Compound; System; Theory; Rise of the MoCl (at 15.91 fs) [Å]; Rise of the MoCl (at 33.62 fs) [Å]; Rise of the MoCl (at 53.78 fs) [Å]; Rise of the MoCl (at 76.45 fs) [Å]; Rise of the MoCl (at 105.03 fs) [Å]; Rise of the MoCl (at 135.85 fs) [Å]
clean Mo(100) + 5.1 Cl/nm²; recoil ejection of MoCl from the surface, kick along the outward normal to the group MoCl as a whole with ligands that it shared with its neighbours, which has 9 Mo-Mo and 1 Cl-Mo bonds to the surface and whose Mo lies 2.12 Å below the highest atom, 0.79 nm² cell at 0 K, one trajectory after a recoil of 8.187 eV; r²SCAN molecular dynamics; 0.53; 1.05; 1.56; 2.04; 2.55; 3.02